Calculated properties

compound; symmetry; case; method; remark; result; expt.
AgGaBr4; -; sheet; GGA-PBE; doubtful; hole effective mass (harmonic mean over directions) 1.178 m_0; -
tetragonal rutile tin(IV) oxide; -; +1.12% shear strain between [100] and [001]; GGA-PBE; -; hole effective mass (harmonic mean over directions) 1.503 m_0; -
PbCd3Se4; R3m; -; optB88-vdW; -; hole effective mass (harmonic mean over directions) 0.783 m_0; -
Al4Sb3Bi; Pmm2; -; GGA-PBEsol; -; hole effective mass (harmonic mean over directions) 0.130 m_0; -
lithium ditungstate; P-1; -1% biaxial strain in the (001) plane; GLLB-SC; doubtful; hole effective mass (harmonic mean over directions) 6.293 m_0; -
Zn2MgS3; P3m1; -; GGA-PBEsol; -; hole effective mass (harmonic mean over directions) 0.436 m_0; -
SnSi3C4; Amm2; +1.6% uniaxial strain along [100]; GGA-PBE; -; hole effective mass (harmonic mean over directions) 0.455 m_0; -
zirconium disulphide; Pca2_1; +1.5% uniaxial strain along [100], other dimensions held; RPBE; -; hole effective mass (harmonic mean over directions) 0.365 m_0; -
AgVO3; Fd-3m; on the lattice of AgTaO3; r²SCAN; -; hole effective mass (harmonic mean over directions) 0.877 m_0; -
BC8 carbon; -; +2.4% biaxial strain in the (110) plane; r²SCAN; -; "hole effective mass (harmonic mean over directions) 0.466 m_0; strain energy per atom 21.32 meV per atom; average in-plane stress (tensile positive) 24.52 GPa"; C (diamond, Fd-3m): hole mass 1.1 m_e (single crystal, 1e+16 carriers per cm³, 300 K, type IIb, p-type, optical)
TiHfSr2O6; Amm2; -; vdW-DF-C09; doubtful; hole effective mass (harmonic mean over directions) 1.415 m_0; -
TiHfPb2O6; Amm2; -; GGA-PBE; -; hole effective mass (harmonic mean over directions) 0.552 m_0; -
MoWSe2Te2; P3m1; -; GGA-PBEsol; -; hole effective mass (harmonic mean over directions) 1.040 m_0; -
GeSi2N4; P2_1/m; +2% biaxial strain in the (001) plane; r²SCAN; -; hole effective mass (harmonic mean over directions) 1.074 m_0; -
SnMg2GeO6; R3; -; GGA-PBE; -; hole effective mass (harmonic mean over directions) 1.964 m_0; -
InAlO3; R3c; -1.6% biaxial strain in the (0001) plane; AM05; -; hole effective mass (harmonic mean over directions) 2.126 m_0; -